{"formula": "Li₆BeMoO₆F₂", "sg": "Fm3̄m", "xc": "r²SCAN", "magnetic moment [μ_B/atom]": 0.00}
{"formula": "intermetallic YMgTl", "sg": "P6̄2m", "xc": "r²SCAN", "magnetic moment [μ_B/atom]": 0.00}
{"formula": "potassium zirconium sulfide K₂ZrS₃", "sg": "Cmc2₁", "xc": "PBE", "calculated direct band gap [eV]": 1.91}
{"formula": "Cr3S2Cl2", "sg": "P-1", "xc": "r2SCAN+rVV10", "heat of formation [eV per atom]": -1.11}
{"formula": "sodium gadolinium hydride Na₃GdH₆", "sg": "P2₁/c", "xc": "r2SCAN+rVV10", "remark": "the magnetic order is undecided", "largest atomic magnetic moment [Bohr magnetons]": 6.83, "μ_0M_s [T]": 0.55, "E(lowest non-FM order) − E(FM) [meV per magnetic atom]": 0.0}
{"formula": "Ca₂C₆P", "sg": "R3̄m", "xc": "r2SCAN+rVV10", "heat of formation [eV per atom]": -0.35}
{"formula": "MgBe₃Si₄N₈", "sg": "P2₁", "xc": "PBEsol", "calculated band-gap energy [eV]": 5.10}
{"formula": "CaLuRu2B4", "sg": "Pmn21", "xc": "r²SCAN", "mass density [g cm⁻³]": 7.91, "E_coh per atom [eV per atom]": 5.98, "total DOS at the Fermi energy [per eV per atom]": 0.714}
{"formula": "Ba2YCu4O8", "sg": "Cmmm", "xc": "r²SCAN", "largest atomic magnetic moment [Bohr magnetons]": 0.48, "μ_0M_s [T]": 0.00, "abs((N_↑ − N_↓)/(N_↑ + N_↓)) at EF [%]": 0.0}
{"formula": "CuCdO2Br", "sg": "Cmcm", "xc": "r2SCANh", "calculated direct band gap [eV]": 1.68, "mass density [g cm⁻³]": 5.88}
{"formula": "intermetallic LiPt₂", "sg": "Fm3̄m", "xc": "r²SCAN", "heat of formation [eV per atom]": -0.06}
{"formula": "Na₂H₂F₃(HF₂)", "sg": "Amm2", "xc": "HSE06", "calculated band-gap energy [eV]": 9.14}
{"formula": "Li₄CoTeO₆", "sg": "C2", "xc": "DFT (HSE06)", "HSE06 band gap before the G0W0 quasiparticle correction [eV]": 3.91}
{"formula": "cobalt niobium chloride CoNbCl₆", "sg": "R3", "xc": "r2SCAN+U+rVV10", "magnetic moment [μ_B/atom]": 0.25}
{"formula": "stannite Cu2MnSnS4", "sg": "I-42m", "xc": "r²SCAN", "current spin polarization along the optimal direction [%]": 0.0, "max. AM spin splitting [eV]": 0.00, "avg. altermagnetic splitting ΔE_avg [eV]": 0.000}
{"formula": "intermetallic FePd₃", "sg": "Pmmn", "xc": "r²SCAN", "mean atomic volume [Å^3/atom]": 14.4}
{"formula": "RbLu2ScO5", "sg": "P-6m2", "xc": "r2SCAN+rVV10", "mean atomic volume [Å^3/atom]": 14.4}
{"formula": "lutetium cadmium niobium oxide LuCd₂NbO₆", "sg": "R3", "xc": "HSE06", "calculated direct band gap [eV]": 4.10, "mass density [g cm⁻³]": 7.57}
{"formula": "lithium calcium vanadium nitride Li₄Ca₃V₂N₆", "sg": "C2/m", "xc": "r²SCAN", "mass density [g cm⁻³]": 3.14, "E_compound − E_competing phases [meV per atom]": 10, "E_coh per atom [eV per atom]": 4.50}
{"formula": "CsAsTeO₆", "sg": "P312", "xc": "r2SCAN+rVV10", "magnetic moment [μ_B/atom]": 0.00}
{"formula": "niobium boride Nb₃B₂", "sg": "P4/mbm", "xc": "r²SCAN", "magnetic moment [μ_B/atom]": 0.00}
{"formula": "Na2PdTe", "sg": "P63/mmc", "xc": "r²SCAN", "calculated band-gap energy [eV]": 0.00}
{"formula": "Sc3B5C", "sg": "P-62m", "case": "compare: elements", "xc": "PBE", "electronic band gap at the PBE level [eV]": 0.00}
{"formula": "TbPdAuGe", "sg": "Pna21", "xc": "PBE", "heat of formation [eV per atom]": -0.77}
{"formula": "intermetallic TaOsIrBe", "sg": "F4̄3m", "xc": "r²SCAN", "mean atomic volume [Å^3/atom]": 13.9}
{"formula": "HfTa₂O₆F₂", "sg": "Cm", "xc": "r²SCAN", "heat of formation [eV per atom]": -3.41}
{"formula": "magnesium cadmium iron oxide MgCdFeO₄", "sg": "C2/c", "xc": "r2SCAN+U", "magnetic moment [μ_B/atom]": 0.00}
{"formula": "lithium thioindate", "sg": "Cm", "xc": "an optimally tuned hybrid (PBE-based)", "short-range HFX fraction αSR (tuned) [%]": 37.6, "⟨r²⟩ − ⟨r⟩² of the Wannier function used for tuning [Å²]": 1.96}
{"formula": "H4Si4B2O9", "sg": "P1", "xc": "PBE", "mean atomic volume [Å^3/atom]": 27.2}
{"formula": "CsBrF6", "sg": "R-3m", "xc": "PBE", "mass density [g cm⁻³]": 3.32, "E_compound − E_competing phases [meV per atom]": -157, "E_coh per atom [eV per atom]": 2.67}
{"formula": "lutetium indium selenide Lu₃InSe₆", "sg": "P2₁/m", "xc": "r2SCAN+rVV10", "mass density [g cm⁻³]": 7.62, "E_coh per atom [eV per atom]": 4.95}
{"formula": "calcium magnesium fluoride CaMgF₄", "sg": "I4₁/a", "xc": "PBE", "mass density [g cm⁻³]": 2.99, "E_compound − E_competing phases [meV per atom]": 43, "E_coh per atom [eV per atom]": 5.02}